DFT results

MEAM (force field) gives Mn<sub>2</sub>Co<sub>3</sub>Ni<sub>3</sub> (Pmm2) a lowest Γ-point phonon frequency excluding acoustic modes (imaginary reported as negative) of 148.4 1/cm.
SevenNet-0+D3(BJ) (machine-learned potential) predicts that MgNb<sub>2</sub>O<sub>6</sub> (P2<sub>1</sub>2<sub>1</sub>2) has a lowest Γ-point phonon frequency excluding acoustic modes (imaginary reported as negative) of 50.37 1/cm.
GFN1-xTB (tight binding) gives In<sub>3</sub>P<sub>2</sub>As (P6<sub>3</sub>mc) a lowest Γ-point phonon frequency excluding acoustic modes (imaginary reported as negative) of 23.19 1/cm.
PET-OMat-S (machine-learned potential) gives Pb<sub>5</sub>HgS<sub>6</sub> (P-6m2) a lowest Γ-point phonon frequency excluding acoustic modes (imaginary reported as negative) of 17.16 1/cm.
PBE predicts that cubic perovskite AgTaO<sub>3</sub> (fixed KTaO<sub>3</sub> cell) has a lowest Γ-point phonon frequency excluding acoustic modes (imaginary reported as negative) of -93.80 1/cm, an average high-frequency dielectric constant of 6.648, an orientationally averaged refractive index in the long-wavelength limit of 2.578 and an optical anisotropy Δn (n<sub>e</sub> − n<sub>o</sub>) of 0.000.
PET-OMAD-S (machine-learned potential) predicts that 2H-SiC (P63mc) (-1.5% uniaxial strain along [0001], other dimensions held) has a lowest Γ-point phonon frequency excluding acoustic modes (imaginary reported as negative) of 252.5 1/cm.
MACE-MPA-0 (machine-learned potential) gives PdPt<sub>3</sub>O<sub>3</sub>Te (Pm) (remark: doubtful: it relaxed to a cell whose proportions differ from the given one's by over 8%) a lowest Γ-point phonon frequency excluding acoustic modes (imaginary reported as negative) of 42.09 1/cm.
PET-MAD-S 1.6 (machine-learned potential) predicts that MgPbSe<sub>2</sub> (R3m) has a lowest Γ-point phonon frequency excluding acoustic modes (imaginary reported as negative) of 19.99 1/cm.
PET-MAD-S 1.6 (machine-learned potential) gives ThO<sub>2</sub> (Fm-3m) ([001]–[110] shear strain: +5.4%) a lowest Γ-point phonon frequency excluding acoustic modes (imaginary reported as negative) of 246.8 1/cm.
PBE predicts that MoSb (P-6m2) has a lowest Γ-point phonon frequency excluding acoustic modes (imaginary reported as negative) of 227.9 1/cm.
PET-OMAD-S+D3(BJ) (machine-learned potential) predicts that ordered GaSe<sub>0.5</sub>S<sub>0.5</sub> (R3m) has a lowest Γ-point phonon frequency excluding acoustic modes (imaginary reported as negative) of 56.73 1/cm.
WC predicts that a 2D sheet of BiSbTe<sub>3</sub> has a lowest Γ-point phonon frequency excluding acoustic modes (imaginary reported as negative) of 43.03 1/cm.
PET-OMat-S (machine-learned potential) predicts that NaNbO2S (P4/mmm) has a lowest Γ-point phonon frequency excluding acoustic modes (imaginary reported as negative) of -211.6 1/cm.
PET-OMat-S (machine-learned potential) predicts that Zr<sub>2</sub>CoAg (Amm2) has a lowest Γ-point phonon frequency excluding acoustic modes (imaginary reported as negative) of 93.12 1/cm.
PBEsol predicts that Sc3AlN4 (P-43m) has a lowest Γ-point phonon frequency excluding acoustic modes (imaginary reported as negative) of 221.3 1/cm.
MACE-MPA-0 (machine-learned potential) predicts that NaBiHfTiO6 (F-43m) has a lowest Γ-point phonon frequency excluding acoustic modes (imaginary reported as negative) of -241.2 1/cm.
r2SCAN gives Ag<sub>2</sub>PdO<sub>2</sub> (Immm) (external pressure of 8 GPa) a lowest Γ-point phonon frequency excluding acoustic modes (imaginary reported as negative) of 37.76 1/cm.
PET-OMat-S (machine-learned potential) gives In2Ga2NAs3 (R3m) a lowest Γ-point phonon frequency excluding acoustic modes (imaginary reported as negative) of 27.55 1/cm.
PBE gives a 2D sheet of ZrSSe a lowest Γ-point phonon frequency excluding acoustic modes (imaginary reported as negative) of 104.1 1/cm.
PET-OMat-S+D3(BJ) (machine-learned potential) predicts that InGa3Se3S (P3m1) (at 1 GPa) has a lowest Γ-point phonon frequency excluding acoustic modes (imaginary reported as negative) of 25.10 1/cm.
MACE-MPA-0 (machine-learned potential) predicts that FeMnNiPt (P4/mmm) has a lowest Γ-point phonon frequency excluding acoustic modes (imaginary reported as negative) of 103.1 1/cm.
PET-MAD-S 1.6 (machine-learned potential) gives B11 TiCu (external pressure of 3 GPa) a lowest Γ-point phonon frequency excluding acoustic modes (imaginary reported as negative) of 182.8 1/cm.
GFN1-xTB (tight binding) predicts that ordered NiGe<sub>0.25</sub>Si<sub>0.75</sub> (Pm) (remark: doubtful: it relaxed to a cell whose proportions differ from the given one's by over 8%) has a lowest Γ-point phonon frequency excluding acoustic modes (imaginary reported as negative) of 77.24 1/cm.
r2SCAN predicts that ordered In<sub>0.5</sub>Ga<sub>0.5</sub>P (Pmn2<sub>1</sub>) has a lowest Γ-point phonon frequency excluding acoustic modes (imaginary reported as negative) of 66.25 1/cm, an average high-frequency dielectric constant of 9.623 and an orientationally averaged refractive index in the long-wavelength limit of 3.102.